Computed values

With GGA-PBEsol, we obtain for Ca2OTe (space group I-42d) a reciprocal of the direction-averaged inverse hole effective mass of 1.790 mₑ. Calculations on the calcium thallium tin selenide CaTl2SnSe4 (space group I-42m) with BEEF-vdW yield a reciprocal of the direction-averaged inverse hole effective mass of 0.535 mₑ, an elastic constant C11 of 33.82 GPa, an elastic constant C12 of 9.31 GPa, an elastic constant C13 of 12.78 GPa and an elastic constant C33 of 58.45 GPa. Calculations on the indium gallium aluminum antimonide In2GaAl2Sb5 (space group R3m) with r²SCAN (remark: doubtful: the gap is so narrow that the bands may be inverted) yield a reciprocal of the direction-averaged inverse hole effective mass of 0.078 mₑ. Calculations on W4SeS3Te4 (space group Cm) with rVV10 yield a reciprocal of the direction-averaged inverse hole effective mass of 1.245 mₑ, a shear modulus (VRH average) of 23.83 GPa, a Hill-averaged Young's modulus of 60.56 GPa, a maximum phonon frequency at Γ (simulation cell) of 364.2 cm-1, an energy relative to the composition-weighted average of WSeTe and WSTe in their Pm forms of 2.859 meV/atom and a ν_VRH of 0.271. Calculations on the lithium zirconium ruthenium antimonide LiZrRuSb (space group F-43m) with LDA (VWN) yield a reciprocal of the direction-averaged inverse hole effective mass of 0.672 mₑ. Calculations on yttrium niobate (YNbO4) (space group P2/c) with WC yield a reciprocal of the direction-averaged inverse hole effective mass of 1.742 mₑ. Calculations on AgHgPS4 (space group Pc) with r²SCAN yield a reciprocal of the direction-averaged inverse hole effective mass of 0.884 mₑ. Calculations on the lithium strontium tin nitride Li4Sr3Sn2N6 (space group C2/m) with AM05 (remark: doubtful) yield a reciprocal of the direction-averaged inverse hole effective mass of 0.635 mₑ. With HSE06+D3(BJ), we obtain for Br4I3Cl (space group Imm2) (remark: doubtful: it relaxed to a cell whose proportions differ from the given one's by over 8%) a reciprocal of the direction-averaged inverse hole effective mass of 0.773 mₑ, a maximum phonon frequency at Γ (simulation cell) of 211.4 cm-1 and an energy relative to the composition-weighted average of BrCl and BrI in their Cmcm forms of -8.551 meV/atom. With r²SCAN+D4, we obtain for the rubidium magnesium zinc selenide Rb2MgZn2Se4 (space group C2/m) (remark: doubtful) a reciprocal of the direction-averaged inverse hole effective mass of 1.226 mₑ. With r²SCAN+D3(BJ), we obtain for In3BP3Sb (space group Amm2) a reciprocal of the direction-averaged inverse hole effective mass of 0.128 mₑ. Calculations on the strontium oxide SrO3 (space group Aea2) with optB88-vdW yield a reciprocal of the direction-averaged inverse hole effective mass of 2.170 mₑ. With r²SCAN+D3(BJ), we obtain for the hafnium zirconium platinum sulfide HfZrPt2S8 (space group C2/m) (remark: doubtful) a reciprocal of the direction-averaged inverse hole effective mass of 0.903 mₑ. With r²SCAN, we obtain for VCr3SeS5 (space group P1) (remark: not the ground state; doubtful) a reciprocal of the direction-averaged inverse hole effective mass of 0.943 mₑ. Calculations on Mg2GeSe4 (space group I-42m) with r²SCAN+SOC (remark: doubtful) yield a reciprocal of the direction-averaged inverse hole effective mass of 0.625 mₑ. With MS-B86bl, we obtain for the barium aluminum telluride BaAl2Te4 (space group Cccm) a reciprocal of the direction-averaged inverse hole effective mass of 0.652 mₑ. Calculations on Ba3SrI4Br4 (space group Pm) with GGA-PBEsol yield a reciprocal of the direction-averaged inverse hole effective mass of 0.776 mₑ, a shear modulus (VRH average) of 13.37 GPa, a Hill-averaged Young's modulus of 34.89 GPa, a maximum phonon frequency at Γ (simulation cell) of 127.3 cm-1, an energy relative to the composition-weighted average of BaIBr and SrIBr in their Pnma forms of 3.059 meV/atom and a ν_VRH of 0.304. Calculations on gadolinium indate (GdInO3) (space group R-3c) with HSE (remark: doubtful) yield a reciprocal of the direction-averaged inverse hole effective mass of 1.188 mₑ. With GGA-PBEsol, we obtain for Cs2CaMgSb2 (space group P-4m2) a reciprocal of the direction-averaged inverse hole effective mass of 0.816 mₑ, a shear modulus (VRH average) of 10.82 GPa, a Hill-averaged Young's modulus of 27.36 GPa, an elastic constant C11 of 40.70 GPa and an elastic constant C12 of 9.16 GPa. With r²SCAN+rVV10, we obtain for the indium manganese gallium fluoride InMnGaF6 (space group P312) a reciprocal of the direction-averaged inverse hole effective mass of 2.334 mₑ and a maximum site-projected spin moment of 4.429 μ_B. With DFT-LDA, we obtain for the zirconium lead platinum sulfide ZrPbPtS6 (space group P3m1) (remark: doubtful: the gap is so narrow that the bands may be inverted) a reciprocal of the direction-averaged inverse hole effective mass of 1.899 mₑ. With r²SCAN+SOC, we obtain for Fr2LuAgI2Br4 (space group I4/mmm) a reciprocal of the direction-averaged inverse hole effective mass of 0.606 mₑ. With GGA-PBEsol, we obtain for the lithium barium copper phosphide LiBa2CuP2 (space group P-6m2) (remark: doubtful: the gap is so narrow that the bands may be inverted) a reciprocal of the direction-averaged inverse hole effective mass of 0.198 mₑ. With mBEEF, we obtain for the potassium strontium oxide K2SrO2 (space group P-3m1) (remark: doubtful: it relaxed to a cell whose proportions differ from the given one's by over 8%) a reciprocal of the direction-averaged inverse hole effective mass of 2.959 mₑ.